First-principles data

- InAlPSb (Pmm2): PBEsol first-shell P bond distance (max.) 2.580 Å
- In3Ga2PAs4 (Imm2): PBE first-shell P bond distance (max.) 2.591 Å
- ordered CrP0.5As0.5 (#31), +1% uniaxial strain along [010]: PBE first-shell P bond distance (max.) 2.788 Å, average strain perpendicular to the loading direction -0.232 %
- ordered In0.2Ga0.8P (#44), +1.5% uniaxial strain along [100]: PBE first-shell P bond distance (max.) 2.560 Å, average strain perpendicular to the loading direction -0.326 %